DFT results

crystal, system, method, mean length of the Mg atom's bonds to the host (as an adatom) [Å], mean length of the Mg atom's bonds to the host (in the top layer) [Å]
clean InN(10-10) surface, "reaction Mg (adatom) + In (top layer) → Mg (top layer) + In (adatom) (incorporation of an adatom), surface cell area 1.61 nm²", r²SCAN+rVV10, 2.04, 2.02